Calculated properties

rev-vdW-DF2 run on a-SiO2 (4.1 OH/nm²), band of the Si-O stretch of O bonded to Hf and Si (mixed with the Si-O stretch of OH bonded to Si; one mode per cell) at the reacting site before the step O-H* + O-Hf(C5H5)(NMe2)2* → (O)2Hf(C5H5)(NMe2)* + HNMe2 (earlier: HfCp(NMe2)3 binds at O-H and loses NMe2 as HNMe2), computational cell 1.5 nm² in area (remark: not checked against measurements; one small patch, and a learned potential made the glass) finished: integrated IR absorption intensity per cell, polarised along the surface normal = 41 km/mol
DFT-r2SCAN run on amorphous In-Ga oxide (In:Ga = 1:5), Ga atom (bonded to 4 O; 2.38 Å from the defect) at an O vacancy (charge +2; the missing O was bonded to 3 Ga; nearest metals Ga at 1.8 Å, Ga at 2.3 Å, Ga at 2.4 Å, Ga at 2.5 Å and In at 3.5 Å) (remark: such values missed their lab check; a learned potential made the glass) finished: C_Q (e²qQ/h) of ⁷¹Ga = -16.8 MHz, quadrupolar asymmetry = 0.66
r²SCAN with HSE06 band edges run on ordered AlSb0.125As0.875 (F-43m, No. 216), Ru at an interstitial site (Ru_i), alloy with an ordered atomic arrangement (remark: a lower state may be missing) finished: ZPL (h⁺ capture at q = 0) = 0.89 eV, lattice relaxation energy for hole capture by the 0 charge state = 0.14 eV, average phonon energy for hole capture in charge state 0 = 35 meV, lower limit of the Huang-Rhys parameter for hole capture at q = 0 = 4.0, classical barrier height Eb for nonradiative h⁺ capture at q = 0 = 0.99 eV, free-to-bound emission linewidth at room temperature (hole capture in charge state 0) = 0.22 eV
DFT-HSE06 run on cubic diamond (C), defect pair of a substitutional B impurity and a native C interstitial (B_C–C_i), charge 0, spin 1/2, about Cs symmetry, nucleus: C with 4 C at 1.49 to 1.55 Å, 3.41 Å from the atom with the most spin, mean of 2 alike finished: A_iso(¹³C) = 13.9 MHz, dipolar part of the ¹³C hyperfine interaction, (A∥ − A_iso)/2 = 1.61 MHz, N↑ − N↓ in the atom's Voronoi cell = 0.011 electrons, PAW-sphere s spin population of the atom = 0.002 electrons, p-orbital spin population in the atom's PAW sphere = 0.006 electrons
r²SCAN molecular dynamics run on tungsten (110) (clean starting surface, added fluorine coverage 7.1 nm⁻²), recoil ejection of W from the surface, kick along the outward normal to the W atom, which has 10 W-W and 2 W-F bonds to the surface and lies 1.55 Å below the highest atom, 0.85 nm² cell at 0 K, one trajectory after a recoil of 11.98 eV, the departing fragment being the kicked atoms with any ligands that hung on them, less any that have broken away finished: departing fragment's kinetic energy normal to the surface at 169.57 fs = 0.85 eV, departing fragment's kinetic energy normal to the surface at 231.68 fs = 0.36 eV, departing fragment's kinetic energy normal to the surface at 316.67 fs = 0.26 eV
r²SCAN on HSE06 geometries run on zinc-blende InP, P on the In site (P_In), charge +1, spin 1/2, about C3v symmetry, nucleus: In with 4 P at 2.55 to 2.57 Å, 2.57 Å from the atom with the most spin, mean of 3 alike (remark: its structure isn't quite that of the measured centre; rough, as it's sensitive to the k-mesh; the isotropic part lacks core polarization; in a test radical the isotropic part was over 25% off the all-electron value) finished: isotropic hyperfine coupling constant a_iso for ¹¹⁵In = -8.65 MHz, ¹¹⁵In dipolar hyperfine coupling T (A∥ = A_iso + 2T) = 4.34 MHz
G0W0@ωB97X-D3(BJ)//ωB97X-D3(BJ) run on gaseous Si(vinyl)3, name: trivinylsilicon (remark: not checked against measurements) finished: binding energy of occupied level 13, counted from the highest, with levels of like energy grouped = 19.5 eV, binding energy of occupied level 14, counted from the highest, with levels of like energy grouped = 24.2 eV
DD-PBE0 on HSE06 geometries run on zinc-blende Si0.5Ge0.5, Hg incorporated on the Si sublattice (Hg_Si), an ordered alloy, charge -1, spin 1/2, about Cs symmetry, nucleus: Si with 4 Ge at 2.38 to 2.41 Å, 6.2 Å from the atom with the most spin (remark: sensitive to the k-mesh) finished: N↑ − N↓ in the atom's Voronoi cell = 0.021 electrons